hydroxylated m-ZrO2(-111) surface (4.5 bridging OH/nm²), 3-hexyne adsorbed, A = 1.33 nm² per cell / r2SCAN+rVV10 / shortest distance from the molecule's H to the surface's Zr: 2.79 angstrom / net molecular charge in the adsorbed state (Bader partitioning): 0.01 e